When the etch step (*O)3TiF + H2O(g) → (*O)2TiF(OH)···*OH (H2O adding across the Ti-O back bond; Ti in place of the reacting Si atom) on hydroxylated (101) face of α-cristobalite (SiO2) bearing 4.9 Q³ silanols per nm² (1.63 nm² cell) is calculated with r2SCAN+rVV10 (remark: charges from the smooth valence density), the Bader charge on the reacting Ti in the TS is 2.35 e and the Bader charge on the reacting H in the TS is 0.67 e.
We ran rev-vdW-DF2 on Al(CH3CH(CH2)CH3)Br on the Al/Sc-terminated Al3Sc(111) surface (remark: this method missed its lab check) and found that its formation energy ΔE_f with respect to solid aluminum and gaseous HBr, CH4 and H2 is -0.03 eV.
We ran ωB97M-V//ωB97X-D3(BJ) on loss of NH2⁺ from gaseous InCl(NH2)⁺ to leave neutral InCl (remark: not checked against measurements) and found that its ΔE of dissociation at 0 K is 4.64 eV.
We ran DFT (r2SCAN) on the V_Ni–B complex in Ni3Al in Pm-3m, no. 221 (B next to 5 Ni) (remark: not checked against measurements; run without spin, though r2SCAN would give the crystal moments) and found that its binding energy E_b between the vacancy and the B interstitial (zero-point vibrations omitted, positive if binding is favourable) is 0.44 eV and its vacancy trapping energy of interstitial boron with zero-point correction (positive when trapping is favorable) is 0.47 eV.
We ran r2SCAN-D4//ωB97X-D3(BJ) on the CO + N⁺ + 2e⁻ channel in the electron ionization of gas-phase NCO (parent molecule: the neutral radical of the isocyanato ligand) (remark: not checked against measurements) and found that its thermochemical threshold at 0 K is 17.68 eV.
When RhPb in P6/mmm, no. 191 is calculated with DFT-PBEsol (remark: not checked against measurements; the lattice has imaginary phonons at 295 K in one or more functionals), the ballistic conductance per unit area across the (0001) plane is 0.858 ×10¹⁵ S/m², the ballistic conductance per unit area across the (10-10) plane is 0.242 ×10¹⁵ S/m², the ballistic conductance per unit area across the (11-20) plane is 0.247 ×10¹⁵ S/m², the ballistic conductance per unit area across the (10-11) plane is 0.649 ×10¹⁵ S/m² and the orientation-averaged ballistic conductance per unit area is 0.491 ×10¹⁵ S/m².
We ran HSE06-D3(BJ)//r2SCAN+rVV10 on the ligand transfer Cl* + H(Me2amd) → Me2amd* + HCl (Me2amd = N,N'-dimethylacetamidinate), which hands Me2amd to a top Cu atom (originally bonded to 4 Cl) on CuCl2(001) (1.67 nm² cell) (remark: r2SCAN+rVV10 missed its lab check on barriers; a higher saddle may lie on the way; a lower magnetic state may exist; a lower path may exist; a surface atom is also pulled from its site; its electronic state is in doubt; the product has a lower form; the saddle may be that of another motion) and found that its overall activation energy with desorption included, taken as the largest climb from any state to a later one is 2.41 eV.
We ran DFT (r2SCAN) on a Ga atom (bonded to 4 O; 3.94 Å from the defect) at interstitial H (charge +1; as a hydroxyl; nearest metals Ga at 2.5 Å, In at 2.5 Å, In at 2.6 Å, Ga at 2.7 Å and In at 2.8 Å) in amorphous multicomponent oxide with In, Ga and Zn cations in a mole ratio of 4:2:3 (remark: such values missed their lab check; a learned potential made the glass) and found that its ⁷¹Ga quadrupole coupling C_Q (eQV_zz/h) is 14.4 MHz and its η (EFG) is 0.62.